DFT results

hydroxylated (-111) face of monoclinic-phase HfO2 bearing 2.3 terminal and 2.3 bridging OH groups per square nanometer, surface Hf atom (bonded to 6 O, and to F of the adsorbate; 1.7 Å below the adsorbate-free surface's top heavy atom; Hf-O 1.96 to 2.56 Å, Hf-adsorbate F 2.33 Å) beside reacted NF3 (split into FN (on O) and 2 × F (on Hf)), coverage 0.76 per nm² by PBEsol ΔSCF on r2SCAN+rVV10 geometries (remark: its lab check passed, but had no case like this; other products may be lower; less sure for a transition metal in a compound) => ΔBE(Hf 4f7/2) vs. the substrate peak 0.50 eV